Computed values

DFT (r2SCAN) gives a Cu_Ni substitutional defect at the Σ9 (221)[1-10] symmetric tilt GB in NiAl (CsCl type) (substitutional at a Ni site 2.7 Å from the GB plane, one solute per 0.74 nm²) (remark: not checked against measurements) a segregation energy from a substitutional site in bulk NiAl (negative if bound) of -0.11 eV.